Within optB88-vdW on rev-vdW-DF2 geometries, an ordered monolayer of the thiol C18H38S (R-SH → RS* + ½ H2, R = octadecyl) on clean Ni(111) (2-molecule cell, 5.5 molecules/nm²) (remark: not checked against measurements; uncertain by about 0.2 μB) is found to have a change in the ferromagnetic slab's spin moment on coating of -0.3 μB per molecule.